## Sc3Se2S [Immm], (001) surface, 22.8 Å film
HISS results
vacuum work function: 3.0 eV

## tetragonal NiCs2Cl5 [I4mm], neutral vacant chlorine site (site 1 of 2), 32-atom host supercell, chemical potentials taken from the elemental phases
HSE06 results
remark: doubtful: it includes the strain energy of another functional's geometry
ΔEf: 0.6 eV